Simulation summary

With r2SCAN molecular dynamics, we obtain for the recoil ejection of F from the surface of Si(100)-(2×1), with one H on each dimer atom, then modified (added HF: 0.8 per nm²) (kick along the outward normal to the F atom, which has 1 F-Si bond to the surface and is outermost, 1.18 nm² cell at 0 K, one trajectory after a recoil of 7.33 eV) a F kinetic energy perpendicular to the surface at 75.3 fs of 0.96 eV.